First-principles data

r2SCAN+rVV10 run on HfO2(001) (monoclinic, hydroxylated, 7.6 bridging OH/nm²), gain peak (mostly the O-H stretch of OH bonded to two Hf) in the infrared difference spectrum (after less before, reacting groups only, field normal to the surface, 20 cm-1 line width) of the step O-H* + O-HfCl3* → (O)2HfCl2* + HCl (earlier: HfCl4 binds at O-H and loses Cl as HCl; one surface proton had also moved), A_cell = 1.1 nm² (remark: such values missed their lab check in r2SCAN+rVV10; the product may have lower forms) finished: vibrational frequency in the harmonic approximation = 3805 1/cm